Calculated properties

- beta-magnesium arsenide, +2% equibiaxial strain in (10-10), other strain components zero: DFT-PBEsol computed band gap 0.76 eV; vs expt.: unstrained Mg3As2 (cubic, Ia-3): band gap 2.6 eV